CaNi4Sn6 (No. 121) by optB88-vdW → N(E) within ~0.4 eV of EF 0.547 states/eV per atom
Ag3Cu2Al3 (R3m), (11-20) surface, 7.1 Å film by BEEF-vdW → electron work function 4.33 eV
Ta5W (No. 65), (100) surface, film thickness 13.8 Å by DFT-PBEsol → surface energy σ 2.77 J/m^2
Sc3PdAg3O8 (No. 12), Hg replacing Ag (site 2 of 2), on 1 of 6 sublattice sites by r2SCAN+D3(BJ) → M_tot per cell 1 μB, highest spin magnetic moment among all atomic sites 0.316 μB
nickel monoboride (No. 141) by DFT (LDA) → N(E) within ~0.2 eV of EF 0.580 states/eV per atom
Hf6RhSn2 (P-62m), neutral Sn-on-Hf antisite (13-fold site), 27-atom cell by BLYP → N(E) within ~0.4 eV of EF 0.807 states/eV per atom
Bi3InSb2Te9 (Cm) by r2SCAN+D3(BJ) → cell parameter a 20.91 Å, lattice parameter b 4.332 Å, c lattice constant 14.34 Å, mass per unit volume 7.021 g/cc, mean nearest-neighbor separation 3.020 Å, conventional unit cell angle β 129.0 degrees
Ti4Ni4Ge3Si (No. 6), Zn replacing Ni (site 1 of 4), on 1 of 8 sublattice sites by DFT-HSE06 → N(E) within ~0.4 eV of EF 0.365 states/eV per atom
rock salt yttrium monoselenide (No. 225), neutral vacancy on the Y sublattice, 32-atom simulation cell by DFT (LDA) → N(E) within ~0.4 eV of EF 0.475 states/eV per atom
YGe2 (No. 70) by HISS → computed energy band gap 0.00 eV [lab value: YGe2 (phase not stated): band gap 0 eV (a metal, no gap)]
TiMnIrZn (F-43m) by MACE-MPA-0 (machine-learned potential) → bulk elastic modulus 172 GPa
Nb2Ru3In (P4/mmm), (110) surface, 6.7 Å film by DFT-HSE06 → electron work function 4.66 eV
Co4AgAl5 (No. 123) by DFT-r2SCAN → ΔHf -0.43 eV per atom
AgInSTe (No. 24) by DFT-r2SCAN → cell parameter a 6.087 Å, lattice parameter b 6.328 Å, c lattice constant 12.02 Å
MgMnBi2S4Cl2 (No. 12), (010) surface, film thickness 3.8 Å by DFT-PBEsol (remark: not the ground state) → electron affinity 4.29 eV
SnGeTe2 (No. 160) by HSE12s → computed energy band gap 0.20 eV